DFT results

## a-InGaZnO4, In atom (bonded to 5 O; 3.20 Å from the defect) at interstitial H (charge -1; as H on metal; nearest metals In at 1.7 Å, Ga at 2.4 Å, In at 2.6 Å, In at 3.1 Å and In at 3.2 Å)
LAK on r2SCAN geometries results
remark: such values missed their lab check, which had only other elements; a learned potential made the glass; usually not the lowest form at this charge
¹¹⁵In nuclear quadrupole coupling constant (C_Q): 166 MHz

## Si32P4O74 supercell representing PSG with Si/P = 8, reaction P=O + HF → P(F)-OH of one molecule with one P=O bond, minimum over the sampled bonds of this type
r2SCAN+rVV10 results
remark: this method missed its lab check on reaction energies; the glass is a bond-switching model
E(product) − E(empty glass) − E(free molecule): -0.48 eV

## hydroxylated monoclinic HfO2(-111), with 2.3 terminal OH and 2.3 bridging OH per nm², surface Hf atom (bonded to 6 O, and to Se of the adsorbate; 1.7 Å below the adsorbate-free surface's top heavy atom) beside reacted H2Se (split into HSe (on Hf) and H (on O)), coverage 0.76 per nm²
r2SCAN+rVV10 results
remark: other products may be lower
minimum bond distance r_min(Hf–O): 2.11 angstrom
longest Hf–O bond length: 2.27 angstrom
r(Hf_surf–Se_ads): 2.79 angstrom

## amorphous In-Ga oxide (In:Ga = 1:2), Ga atom (neighbours O at 1.88, 1.94, 2.11 and 2.12 Å; nearest metal Ga at 2.87 Å; 1.88 Å from the defect) with the most spin in its sphere at an O vacancy (charge +1; the missing O was bonded to 2 In and 1 Ga; nearest metals Ga at 1.9 Å, In at 2.7 Å, Ga at 3.0 Å, Ga at 3.2 Å and In at 3.2 Å)
LAK on r2SCAN geometries results
remark: a learned potential made the glass; it may ionize in a larger cell; this form is never the stable one in HSE06
s-like net spin within the atom's PAW radius: 0.201 electrons
atomic p spin population (PAW sphere): 0.115 electrons
d-orbital spin population in the atom's PAW sphere: -0.005 electrons

## reaction Ru(C6H6)(chd)* → Ru(cyclo[CCHCHCHCHCH])(chd)* + H* on Ru(0001), chd: 1,3-cyclohexadiene
harmonic transition-state theory on optB88-vdW//rev-vdW-DF2 results
remark: the same calculation in rev-vdW-DF2 missed its lab check on barriers
log₁₀ of the forward rate constant kf (s⁻¹) at 200 °C: 6.8
log₁₀ of the forward rate constant kf (s⁻¹) at 300 °C: 7.9
log₁₀ of the forward rate constant kf (s⁻¹) at 400 °C: 8.7
log10 of the reverse rate coefficient in s⁻¹ per surface site at 300 °C, for unit coverages of the reacting species: -14.0
common logarithm of the reaction probability per molecule striking the surface from the gas at 300 °C: 0.0

## H at the Mo(110)/α-Al2O3(0001) coincidence interface with Al-terminated α-Al2O3, A = 0.77 nm² per solute, coincidence lattice of 11:4 surface meshes, azimuthal rotation 7.1°, Al2O3 strained by 2.4% and -3.9%
PBEsol results
remark: not checked against measurements; an idealized interface, with no sites tried inside the Al2O3; the cell's two interfaces act on each other across the thin layer
minimum segregation energy over all sites, relative to an interstitial site in bulk Mo (negative if bound): -1.21 eV

## Cu (space group #225), A-type step on the (111) surface, obtained from the unreconstructed stepped (223) surface with single-layer steps and 10.2 Å terraces
RPBE on rescaled PBEsol geometries results
remark: the same calculation in r2SCAN+rVV10 missed its lab check
E_step per period along the step: 235 meV
ledge energy per unit length: 90.3 meV/Å

## the reaction AlHI2* → AlI2* + H* on Al-terminated Al3Ta(110)
harmonic transition-state theory on optB88-vdW//rev-vdW-DF2 results
remark: the same calculation in rev-vdW-DF2 missed its lab check on barriers
log₁₀ of the forward rate constant kf (s⁻¹) at 200 °C: 6.4
log₁₀ of the forward rate constant kf (s⁻¹) at 300 °C: 7.7
log₁₀ of the forward rate constant kf (s⁻¹) at 400 °C: 8.6
common logarithm of the reaction probability per molecule striking the surface from the gas at 300 °C: 0.0

## scission of OSiO* into SiO* and O* on the (100) face of the δ phase of Ni2Si terminated by Ni (axes b < a < c)
harmonic transition-state theory on r2SCAN+rVV10//rev-vdW-DF2 results
remark: the same calculation in rev-vdW-DF2 missed its lab check on barriers
log₁₀ of the forward rate constant kf (s⁻¹) at 200 °C: 5.3
log₁₀ of the forward rate constant kf (s⁻¹) at 300 °C: 6.6
log₁₀ of the forward rate constant kf (s⁻¹) at 400 °C: 7.6
log10 of the reverse rate coefficient in s⁻¹ per surface site at 300 °C, for unit coverages of the reacting species: 9.6

## In-Zn-O in the amorphous phase (In:Zn at. ratio 1:1), Zn atom (bonded to 4 O at 1.93 to 1.98 Å) (the lower in coupling of 2 such), pristine, quenched model 3
r2SCAN with semicore states results
remark: such values missed their lab check; a learned potential made the glass
C_Q(⁶⁷Zn): 19.4 MHz

## LaF3 (0001) surface, reaction La(OiPr)* + 2 F* → La vacancy + LaF2(OiPr)(g) at a top La atom (originally bonded to 9 F), periodic surface cell, 1.33 nm² in area
RPBE//r2SCAN+rVV10 results
remark: not checked against measurements
energy to desorb the etch product: 2.71 eV

## AlMe3 adsorbed on fluorinated rutile TiO2(110), with 5.2 terminal F and 5.2 bridging F per nm², coverage 0.87 per nm², reacted: split into AlCH3 (on F and O) and C2H6 (unbound), 2 Al-C bonds opened and 1 C-C bond formed
RPBE-D3//r2SCAN+rVV10 results
remark: not checked against measurements; depends on the slab's thickness; counts from the monomer, though the vapour can be largely dimers; the surface is metastable, as it has a lower form; other products may be lower
reactive adsorption energy from the gas (negative if exothermic): -4.40 eV